{"formula": "cubic InAs", "sg": "F-43m, #216", "case": "neutral Cu at an interstitial site, 32-atom supercell", "xc": "PBE", "largest shift of a host atom [Å]": 0.097}
{"formula": "Zn5Cd2CaO8", "sg": "P3m1, #156", "case": "In atom occupying a Cd lattice site (site 1 of 2), x_In = 16.7%", "xc": "PBEsol", "lattice constant a [Å]": 3.366, "lattice constant c [Å]": 21.92, "mean distance from the doped site to its 4 nearest neighbours [Å]": 2.079, "change in volume per atom [%]": 0.283}